Calculated properties

| Crystal | Symmetry | Theory | Result |
|---|---|---|---|
| Al2NP | P3m1 | PET-OMat-S (machine-learned potential) | polycrystalline shear modulus in the Voigt-Reuss-Hill approximation 58.82 GPa; VRH-averaged elastic modulus E 150.3 GPa; C11 182.9 GPa; C12 60.47 GPa; C13 75.64 GPa; C33 238.1 GPa |
| Cd2SeTe | R3m | PBEsol+D3(BJ) | polycrystalline shear modulus in the Voigt-Reuss-Hill approximation 10.91 GPa; VRH-averaged elastic modulus E 30.68 GPa; C11 73.56 GPa; C12 46.67 GPa; C13 43.26 GPa |